Computed values

r2SCAN molecular dynamics gives the recoil ejection of Hf from the surface of amorphous HfO2 with 6.7 OH per nm², then with OH replaced by Cl at 1.7 per nm² (kick along the outward normal to the Hf atom, which has 6 Hf-O and 1 Hf-Cl bonds to the surface and lies 3.57 Å below the highest atom, 1.19 nm² cell at 0 K, one trajectory after a recoil of 12.68 eV, the departing fragment being the kicked atoms with any ligands that hung on them, less any that have broken away) (remark: may be off, as the trajectory didn't conserve energy well; a learned potential made the glass) a maximum force holding the departing fragment back of 8.44 eV/Å and a rise of the leaving fragment at the point of greatest force pulling it back of 0.72 angstrom.
r2SCAN molecular dynamics predicts that the recoil ejection of Si(CH3) from the surface of non-crystalline SiO2 with Si-CH3 groups at 4.1 per nm² (30.63 eV kick of the Si(CH3) group as a whole away from the surface along its normal, attached through 3 Si-O bonds, Si 2.25 Å below the topmost atom, 1.45 nm² cell at 0 K, one trajectory, fragment = kicked atoms with any co-departing ligands, minus dropped ones) (remark: a learned potential made the glass) has a maximum force holding the departing fragment back of 9.25 eV/Å and a rise of the leaving fragment at the point of greatest force pulling it back of 1.35 angstrom.